When the (110) surface of Pt3Sb2 (Ibam) (16.7 Å film) is calculated with r²SCAN, the ⟨dNN⟩ is 2.600 Å, the slab thickness d between the centres of the outermost atoms is 15.84 Å and the shortest interatomic distance d_min is 2.554 Å.

When a (110) film of WRh8 (about 11 Å thick ({100} on the underlying cubic axes)) is calculated with r²SCAN, the electronic DOS in a window of about ±0.2 eV centered on the Fermi energy is 1.138 states/eV per atom.

We ran HSE06 on YTiCu3Pd3 (Pm) and found that its formation energy is -0.50 eV per atom.

When TiMnRhSn (F-43m) is calculated with HSE06 (remark: doubtful: a missing or small moment may come from starting with too little spin, or none), the theoretical largest energy gap near the Fermi level is 0.772 eV and the theoretical gap between the highest occupied and lowest unoccupied levels is 0.772 eV.

When Zn3SSe2 (Cm) is calculated with HSE06, the theoretical largest energy gap near the Fermi level is 2.531 eV and the theoretical gap between the highest occupied and lowest unoccupied levels is 2.531 eV.

We ran MACE-MPA-0 (machine-learned potential) on an atomically thin sheet of Zr6S3Se8Cl (middle dopant pair) and found that its defect–defect interaction energy (negative if attractive) is 0.159 eV.

When Ta2Mo2C3(001) surface (C2/m) (10.4 Å slab) is calculated with GGA-PBEsol, the theoretical bandgap is 0.00 eV.

We ran HSE06 on neutral Cu in an interstitial position in Pt5SSe4Te5 (P3m1) (45-atom supercell) and found that its electronic DOS in a window of about ±0.4 eV centered on the Fermi energy is 0.303 states/eV per atom.